Simulation summary

According to the Wannier-Mott model (on r²SCAN's masses and permittivity), orthorhombic BaSi₂ in Pnma (remark: by the Wannier-Mott model) has a computed Eb of the optical-gap exciton of 0.05 eV.

At the the Wannier-Mott model (on r²SCAN's masses and permittivity) level, monoclinic BaGa₄Se₇ in Pc (remark: by the Wannier-Mott model) shows a computed Eb of the optical-gap exciton of 0.05 eV.

According to the Wannier-Mott model (on r²SCAN's masses and permittivity), InGeSe3 in R-3 (remark: by the Wannier-Mott model) has a computed Eb of the optical-gap exciton of 0.03 eV.